- MoF5 + GeH3F abstraction channel of the gas-phase MoF6 + GeH3 reaction: ωB97X-D3(BJ) q_Hirshfeld(Mo) in product 1 1.08 e, length of the new germanium–fluorine bond in the second reaction product 1.75 Å, Mayer bond order of the new Ge-F bond in the second product 0.92, Hirshfeld charge on Ge in the second product 0.41 e